First-principles data

Q: What does HSE give for an extra Ti atom on the Se side of free-standing Janus monolayer MoSSe in the 2H phase (remark: the same atoms are lower as another defect; not checked against measurements)?
A: The formation energy when neutral (from hcp Ti) is 2.90 eV.

Task: estimate the r²SCAN+rVV10//rev-vdW-DF2 result for H2 adsorbed on Co(0001) (remark: the same calculation in rev-vdW-DF2 missed its lab check on binding energies).
Answer: harmonic free energy of adsorption at 10 Pa (200 °C) 0.59 eV, harmonic free energy of adsorption at 10 Pa (300 °C) 0.78 eV and harmonic free energy of adsorption at 10 Pa (400 °C) 0.97 eV

Task: estimate the optB88-vdW//r²SCAN+rVV10 result for the reaction SiMe2Cl2 → C2H5Cl2Si* + H* (by C-H scission; SiMe2Cl2 = dichlorodimethylsilane) on bare Ru(0001) (1.01 nm² cell) (remark: not checked against measurements).
Answer: reaction energy (from the separated reactants to the adsorbed products, with the surface annealed) -1.05 eV

Q: What does r²SCAN+rVV10 with HSE06 band edges give for a Ge_In center in indium phosphide (InP) (remark: this method missed its lab check)?
A: The highest stable charge is 1 e and the lowest stable charge is 0.00 e.

Q: What does r²SCAN+rVV10 give for a 3-atom Ru cluster on bare Si0.5Ge0.5(100), with buckled dimers (p(2×2)) (lowest form found, including any reaction with the surface) (remark: may include a change of the surface itself; an atom lies within the surface; it reacts with the surface, and a lower structure may well be missing)?
A: The shortest Ru-Ru distance within the cluster is 2.91 Å, the shortest distance to a surface Si atom is 2.30 Å, the net Hirshfeld spin moment on the cluster is 0.0 μB and the adhesion energy against the free cluster frozen in this shape (positive if bound) is 15.38 eV.

Q: What does r²SCAN give for polar o-Hf0.5Zr0.5O2 with 12.5% of the cations replaced by Te (unstressed, one Hf14Zr14Te4O64 SQS, uniform polarization inversion, polar → tetragonal → reversed polar) (remark: not checked against measurements; the tetragonal structure is distorted)?
A: The switching barrier is 72.7 meV per formula unit, the energy of the reversed state relative to the start, with the dopants left in place is 1.3 meV per formula unit and the spontaneous polarization (half the charge switched along c) is 42.1 μC/cm².

Q: What does PBE0-D3(BJ)/SMD//B3LYP-D4 give for the silicon nitride wet-etch step in which water, aided by H3PO4, cleaves the Si–N bond of Si(NH2)2-NH in the ring cluster model Si(NH2)2NH(SiH2NH) in aqueous solution (associative pathway, 3 additional explicit waters, etchant concentration 1 mol/L) (remark: this method missed its lab check)?
A: The Gibbs energy of the reactant complex relative to the separated reactants (25 °C) is -7.3 kJ/mol, the Gibbs energy of the first transition state relative to the separated reactants (Si-O forms, 25 °C) is 7.5 kJ/mol, the Gibbs energy of the first intermediate relative to the separated reactants (adduct, 25 °C) is -39.7 kJ/mol, the Gibbs energy of the second transition state relative to the separated reactants (2 H transfers, 25 °C) is -41.9 kJ/mol, the Gibbs energy of the second intermediate relative to the separated reactants (adduct, 25 °C) is -90.2 kJ/mol and the Gibbs energy of the third transition state relative to the separated reactants (2 H transfers, 25 °C) is -68.6 kJ/mol.

Q: What does LDA on r²SCAN+rVV10 geometries give for (001)-oriented polar orthorhombic Hf0.5Zr0.5O2 (space group Pca2_1) between short-circuited (110)-oriented molybdenum electrodes (8 cation planes thick, ordered alloy, bcc Mo strained to fit the film, abrupt single-domain model, polarization counted from cubic fluorite, with Ta in place of all the outermost cations and 1/2 O added for each outermost cation at its top interface, polarized away from the top interface) (remark: not checked against measurements)?
A: The out-of-plane electric field in the film (negative if it opposes the polarization) is -3.0 MV/cm.

Task: estimate the HSE result for Ca2Ni3Ge2 in Pmma (r2SCAN-relaxed structure, b < c < a).
Answer: product ρλ of resistivity and mean free path (constant mean free path, along a) 18.0 ×10⁻¹⁶ Ω m², product ρλ of resistivity and mean free path (constant mean free path, along b) 12.9 ×10⁻¹⁶ Ω m², product ρλ of resistivity and mean free path (constant mean free path, along c) 86.2 ×10⁻¹⁶ Ω m² and product ρλ of resistivity and mean free path (constant mean free path, from the conductivity's mean over directions) 20.7 ×10⁻¹⁶ Ω m²

Q: What does HSE06 on r²SCAN+rVV10 geometries give for a freestanding (001)-oriented nonpolar Pbcn HfO2 thin film with a thickness of 6 cation layers (Miller indices referred to a 4.9 × 5.7 × 5.2 Å cell, 2 H2O adsorbed per 28 Å² surface cell on each side) (remark: the same calculation in r2SCAN+rVV10 missed its lab check)?
A: The surface energy (mean of both faces, relative to the crystal and free H2O at 0 K) is -0.1 J/m2 and the energy change from the bare film (per H2O taken up, negative if favorable) is -1.566 eV.

Task: estimate the rev-vdW-DF2 result for CCC adsorbed on the Si-terminated NiSi2(111) surface.
Answer: shortest bond from adsorbate C to surface Si 1.84 Å, shortest bond from adsorbate C to surface Ni 2.07 Å and longest C-C bond length within the adsorbate 1.39 Å

Q: What does r²SCAN+rVV10 give for F_Se defect in a free-standing GaSe monolayer (remark: such values missed their lab check)?
A: The transition level above valence band (+1/0) is 1.22 eV, the transition level below conduction band (+1/0) is 1.37 eV, the transition level relative to the vacuum level (+1/0) is -4.86 eV, the transition level above valence band (0/-1) is 1.65 eV, the transition level below conduction band (0/-1) is 0.94 eV and the transition level relative to the vacuum level (0/-1) is -4.43 eV.

Q: What does ωB97M-V//ωB97X-D3(BJ) give for the gas-phase oxidative addition WCp2 + H2O → WHCp2(OH) (remark: this method missed its lab check on activation energies; strong spin-orbit coupling is left out)?
A: The activation enthalpy at 298 K (from separated reactants, singlet path) is 28.6 kJ/mol.

Task: estimate the CCSD(T)//ωB97X-D3(BJ) result for the gas-phase dissociative ionization e⁻ + PhCHO → Ph + HCO⁺ + 2 e⁻ (parent molecule: benzaldehyde).
Answer: thermochemical threshold energy at 0 K 12.34 eV

Q: What does LC-ωPBE-D3(BJ)/SMD//B3LYP-D4 with no outer waters give for the solution-phase reaction HF + [HfF2(OH)4]²⁻ → H2O + [HfF3(OH)3]²⁻ (solvent: water) (remark: not checked against measurements, and ωB97M-V/SMD's mean absolute error on binding constants is 8.1 log units)?
A: The log10 of the equilibrium constant at 25 °C is 12.7.

Task: estimate the HSE result for a Ti_Si center in 4H-silicon carbide in P63mc (Wyckoff 2a site, 4-fold coordinated by C, mean neighbour distance 1.88 Å) (remark: this method missed its lab check on levels).
Answer: emission width at 300 K (hole capture at charge -1) 0.48 eV

Task: estimate the optB88-vdW//rev-vdW-DF2 result for MoOCl3 on Mo(110) with 5.3 preadsorbed O atoms per nm² (cell cross-section 1.12 nm^2) (remark: the same calculation in rev-vdW-DF2 missed its lab check on clean surfaces; it may split as it lands).
Answer: adsorption energy (negative if bound) -4.21 eV

Q: What does scalar-relativistic ωB97M-V give for a free pair of neutral antimony and lutetium atoms (lowest state found, E(AB) − E(A) − E(B)) (remark: not checked against measurements)?
A: The interaction energy (1.5 Å apart) is 35.41 eV, the interaction energy (1.6 Å apart) is 23.43 eV, the interaction energy (1.8 Å apart) is 9.718 eV, the interaction energy (2 Å apart) is 3.002 eV, the interaction energy (2.2 Å apart) is -0.225 eV and the interaction energy (2.4 Å apart) is -1.530 eV.

Q: What does PBE0-D3(BJ) give for gaseous SnMe3(hmds) (hmds: bis(trimethylsilyl)amido)?
A: The dipole moment is 1.08 D, the HOMO energy is -6.56 eV, the computed HOMO-LUMO gap is 6.14 eV, the zero-point energy is 886.3 kJ/mol, the standard entropy at 298 K is 681 J/(mol K) and the harmonic wavenumber of the strongest infrared band is 977 cm-1.

Q: What does a collision-limit estimate on ωB97M-V//PBE0-D3(BJ) give for the gas-phase reaction AlH2(NH2) → AlH(NH2) + H (remark: not checked against measurements)?
A: The log10 of an upper bound on the high-pressure rate constant in s⁻¹ (200 °C) is -23.6, the log10 of an upper bound on the high-pressure rate constant in s⁻¹ (300 °C) is -16.5 and the log10 of an upper bound on the high-pressure rate constant in s⁻¹ (400 °C) is -11.5.

Q: What does scalar-relativistic PBE0 give for a free pair of neutral calcium and tin atoms (collision treated classically, repulsive wall only, lowest state found, as a function of relative translational energy) (remark: not checked against measurements)?
A: The momentum-transfer cross section (at 100 eV) is 4.70 Å², the momentum-transfer cross section (at 300 eV) is 2.76 Å², the momentum-transfer cross section (at 1000 eV) is 1.42 Å² and the momentum-transfer cross section (at 3000 eV) is 0.707 Å².

Q: What does ωB97X-D3(BJ) give for gaseous WO3⁺ (doublet, cation of: tungsten trioxide)?
A: The shortest W-O distance (center to ligand) is 1.672 Å, the longest W-O distance (center to ligand) is 1.846 Å, the smallest O-W-O angle is 103 degrees and the largest O-W-O angle is 106 degrees.

Task: estimate the GGA-PBEsol result for polar o-HfO2 with 3.12% of the cations replaced by Mg and 1.56% of the O sites left vacant as compensation ((111) film with εxx = εyy = +1% in the film plane, one quasirandom Hf31MgO63 supercell, monodomain, index 1 for the long axis, index 3 for the polarization direction relative to fluorite) (remark: not checked against measurements).
Answer: elastic constant C44 81 GPa, elastic constant C55 75 GPa and elastic constant C66 114 GPa

Q: What does r²SCAN+rVV10 give for tetragonal (P42/nmc) HfO2 with Y on 6.25% of the cation sites and Ta on 6.25% of the cation sites (clamped to the polar phase's (001) plane at 0% biaxial strain, in its own lowest orientation, one quasi-random Hf28Y2Ta2O64 cell) (remark: the tetragonal cell is distorted, and is tetragonal only on average)?
A: The density is 10.183 g/cm³ and the effective polar phonon frequency is 208 cm-1.